DFT results

Q: What does DFT (LDA) give for rhombohedral Pd3 Rh2 [R-3m]?
A: The spin-fluctuation repulsion parameter μₛ is 0.35.

Q: What does DFT-r2SCAN give for the (110) surface of Nb3Au2 [I4/mmm]?
A: The WF is 4.66 eV.

Task: estimate the DFT-r2SCAN result for zeta′-Ag2Ga.
Answer: magnetization M 0.00 μB per atom

Task: estimate the r2SCAN+rVV10 result for tetragonal neodymium orthovanadate [I41/amd].
Answer: density ρ 4.98 g/cc and energy above the lowest-energy combination of other phases -232 meV atom⁻¹

Q: What does DFT-r2SCAN give for orthorhombic Ag1 Ga3 Mg2 [Cmcm]?
A: The ΔH_f is -0.08 eV/atom.

Task: estimate the DFT-r2SCAN result for orthorhombic Y2 Zn3 (112) [Immm].
Answer: WF 3.54 eV

Q: What does DD-r2SCANH with spin-orbit coupling give for orthorhombic Ba3 Ge1 O4 [Pmn21]?
A: The DD-r²SCANH E_g(min. direct) − E_g(fundamental) is 0.00 eV.

Task: estimate the DFT-r2SCAN result for YIrGe [Pnma].
Answer: density ρ 10.49 g/cc, energy above the lowest-energy combination of other phases -34 meV atom⁻¹, crystal binding energy relative to isolated atoms 6.06 eV/atom and density of states at the Fermi energy 0.32 per eV per atom